Computed values

| Compound | Symmetry | Functional | Calculated band gap including spin-orbit coupling [eV] |
|---|---|---|---|
| Hf₂ZrMn | Cmcm, no. 63 | DFT (r2SCAN) | 0.00 |
| Hf₂FeGa | P4/mmm, no. 123 | DFT (r2SCAN) | 0.00 |